DFT results

We ran r²SCAN+rVV10 on C12H6N4O2S2 (space group No. 14) and found that its hole mass (along b) is 1.3 m_e, its hole mass (along a) is 1.5 m_e and its hole mass (normal to the ab plane) is 31 m_e. When As2 Ge3 P1 (space group No. 12) is calculated with r²SCAN+rVV10 shifted to the HSE06 gap, the refractive index at 589 nm (perpendicular to the bc plane) is 4.07, the refractive index at 589 nm (along b) is 4.19 and the refractive index at 589 nm (along c) is 4.49. We ran r²SCAN on Ga3 Pt2 Sc2 Sn1 (space group No. 8) and found that its mean interband ε2 from 800 to 2500 nm is 26. When Cr1 Ni2 Ru1 (space group No. 59) is calculated with r²SCAN, the quadrupole coupling size (Ni) is 4.43 MHz, the highest NQR line (Ni) is 2.25 MHz, the field gradient Vzz (Ru) is -2.93 ×10²¹ V/m², the field gradient's asymmetry (Ru) is 0.78, the quadrupole coupling size (Ru) is 32.5 MHz and the highest NQR line (Ru) is 8.93 MHz.